DFT results

- a single Pd adatom at a close-packed step of Ta(110): transition-state theory on r2SCAN+rVV10 with PBEsol's prefactor (remark: this method missed its lab check on barriers; the slab's magnetism may be an artefact) periphery-diffusion hopping rate per path along the foot of the step at 25 °C 4400 s⁻¹, periphery-diffusion hopping rate per path along the foot of the step at 100 °C 240000 s⁻¹, periphery-diffusion hopping rate per path along the foot of the step at 250 °C 2.4e+07 s⁻¹, periphery-diffusion hopping rate per path along the foot of the step at 400 °C 3e+08 s⁻¹
- Ruddlesden-Popper Sr4Hf3O10, (001) film at 0% biaxial strain, space group P21/c: PBEsol (remark: not checked against measurements; the Ruddlesden-Popper cell can't hold tilts that may lower it) strain energy relative to the unstrained cell 0.0 meV per formula unit, ⟨σ∥⟩ (tension positive) 0.0 GPa